Calculated properties

According to PBEsol (partly with r²SCAN force constants) + T-matrix and Boltzmann transport, a germanium atom occupying a silicon lattice site in 4H-silicon carbide (4H, hexagonal silicon site, neutral charge state, defect density 1e20 cm⁻³) (remark: the same calculation in r2SCAN missed its lab check) has a mean phonon-defect scattering rate at 2 THz (force-constant perturbation only) of 0.0022 ns⁻¹, a mean phonon-defect scattering rate at 3 THz (force-constant perturbation only) of 0.015 ns⁻¹, a mean phonon-defect scattering rate at 4 THz (force-constant perturbation only) of 0.062 ns⁻¹, a mean phonon-defect scattering rate at 6 THz (force-constant perturbation only) of 0.67 ns⁻¹, a mean phonon-defect scattering rate at 8 THz (force-constant perturbation only) of 6.8 ns⁻¹ and a mean phonon-defect scattering rate at 12 THz (force-constant perturbation only) of 4.2 ns⁻¹. At the r²SCAN + T-matrix and Boltzmann transport level, Ti on Ga's site in β-Ga2O3 (C2/m) (octahedral Ga site, charge +1, no free-carrier scattering, 1e20 defects/cm³) (remark: this method missed its lab check on dopants that give free carriers; the defect's scattering is probably a little low; the change in the bonds probably reaches beyond the atoms calculated) shows a mean phonon-defect scattering rate at 1.5 THz (force-constant perturbation only) of 0.31 ns⁻¹, a mean phonon-defect scattering rate at 2 THz (force-constant perturbation only) of 1.4 ns⁻¹, a mean phonon-defect scattering rate at 3 THz (force-constant perturbation only) of 10 ns⁻¹, a mean phonon-defect scattering rate at 4 THz (force-constant perturbation only) of 39 ns⁻¹ and a mean phonon-defect scattering rate at 6 THz (force-constant perturbation only) of 26 ns⁻¹.